DFT results

| Formula | Symmetry | Method | C_abs/V of a small sphere in water (400–700 nm) [μm²/μm³] | C_abs/V of a small sphere in water (700–1350 nm) [μm²/μm³] |
|---|---|---|---|---|
| Ca2Pt2Al3Sn | Cm, #8 | DFT-r2SCAN | 18 | 7.3 |